Simulation summary

KLi₂F₃ (I4/mmm) was studied in r2SCAN+rVV10, where its volume per atom equals 11.2 Å³ per atom.
NaLi₃WO₅ (P2₁) was studied in r²SCAN, where its volume per atom equals 10.1 Å³ per atom.
Within r2SCAN+rVV10, Ca₂RhH₆ (Fm-3m) is found to have a volume per atom of 10.2 Å³ per atom.
Within r²SCAN, ordered PtSe₀.₂₅S₀.₇₅ (I-42m) is found to have a volume per atom of 19.4 Å³ per atom.
Within r²SCAN, ScAl2C2 (P-3m1) is found to have a volume per atom of 11.6 Å³ per atom.
HfRhPdGa (F-43m) was studied in r²SCAN, where its volume per atom equals 15.8 Å³ per atom.
Within r2SCAN+rVV10, LaPS4 (Pnnm) is found to have a volume per atom of 24.3 Å³ per atom.
Within r²SCAN, NaAuSi (Imm2) is found to have a volume per atom of 18.9 Å³ per atom.
Within r2SCAN+rVV10, CaCu₄Al₈ (I4/mmm) is found to have a volume per atom of 15.0 Å³ per atom.
Within r2SCAN+rVV10, K₅Ti₃O₆F₅ (P2₁/m) (non-spin-polarized) is found to have a volume per atom of 13.9 Å³ per atom.
Within r2SCAN+rVV10, GeSbS₂I (P2₁/m) is found to have a volume per atom of 27.1 Å³ per atom.
Within HSE06, CsKCl2F4 (R-3m) is found to have a volume per atom of 27.3 Å³ per atom.
RbAlSi₂O₆ (C222₁) was studied in PBEsol, where its volume per atom equals 15.6 Å³ per atom.
NaLi₂TlCl₆ (C2/m) was studied in r2SCAN+rVV10, where its volume per atom equals 22.6 Å³ per atom.
Within r²SCAN, K₂Pd₃O₄ (Fmmm) is found to have a volume per atom of 16.8 Å³ per atom.
Be(N3)Cl (P21/m) was studied in r2SCAN+rVV10, where its volume per atom equals 14.3 Å³ per atom.